Simulation summary

| Formula | Case | Method | Remark | Harmonic wavenumber [cm-1] | Harmonic wavenumber with D in place of H [cm-1] |
|---|---|---|---|---|---|
| hydroxylated (101) face of α-cristobalite SiO2 with 4.9 OH nm⁻² present as single silanols | band of the Si-O stretch of O bonded to Hf and Si (mixed with the symmetric Hf-O stretch of O bonded to Hf and Si; the higher in wavenumber of 2 such; one mode per cell) at the reacting site after the step Hf-O-H* + SiH3(NiPr2) → Hf-O-SiH3* + HNiPr2 (earlier: HfCl4 binds at O-H and loses Cl as HCl, then H2O replaces the grafted group's Cl with OH, releasing HCl (three times)), in-plane cell area of 1.6 nm² | r2SCAN+rVV10 | such values missed their lab check in r2SCAN+rVV10; the product may have lower forms | 1075 | 1071 |